DFT results

With LAK on r2SCAN geometries, we obtain for an O atom (bonded to 1 In, 1 Ga and 1 Zn; 3.21 Å from the defect) at an O vacancy holding two H (charge 0; as two H on metals; the missing O was bonded to 2 In and 1 Zn; nearest metals In at 2.1 Å, In at 2.5 Å, Zn at 2.5 Å, Zn at 2.6 Å and Zn at 3.7 Å) in a-InGaZnO4 (low density, 4.75 g/cc) (remark: such values missed their lab check; a learned potential made the glass) a quadrupole coupling C_Q of ¹⁷O of 5.22 MHz.